Simulation summary

Q: What does HSE06 give for the (010) surface of V9S8 in P1 (ending in 2 S over V, from the bulk band edges)?
A: The E_vac − E_VBM is 5.59 eV.

Task: estimate the HSE06 result for the (101) surface of tetragonal Ba₂YCu₃O₆ (CuO termination above Ba, from the bulk band edges).
Answer: E_vac − E_VBM 4.56 eV